Calculated properties

Q: What does r2SCAN give for ZrFe2Al (Immm) (remark: doubtful: the cells may be in different spin or electronic states, so their differences needn't come from the stated change)?
A: The net magnetic moment μ is 1.1 μB/atom.

Task: estimate the mBEEF result for a (110) slab of potassium hexabromoosmate(IV) (K2OsBr6) (C2/m) (5.9 Å slab).
Answer: net magnetic moment μ 0.2 μB/atom

Task: estimate the r2SCAN result for the (100) surface of CaMn2NP (Cmcm) (7.1 Å film).
Answer: net magnetic moment μ 1.3 μB/atom

Task: estimate the PBEsol result for ErPdGa (Pnma).
Answer: net magnetic moment μ 0.9 μB/atom

Q: What does LDA give for HfTiNbMn3 (I4/mmm)?
A: The net magnetic moment μ is 0.2 μB/atom.

Task: estimate the r2SCAN result for a (10-11) slab of Fe2CoNi2 (R-3m) (8.6 Å slab).
Answer: net magnetic moment μ 1.8 μB/atom

Task: estimate the PBEsol+SOC result for U3Ru2RhSn3 (P-6).
Answer: net magnetic moment μ 0.4 μB/atom

Q: What does HSE06 give for a (110) slab of Heusler FeCo2Ga (6.0 Å slab)?
A: The net magnetic moment μ is 1.6 μB/atom.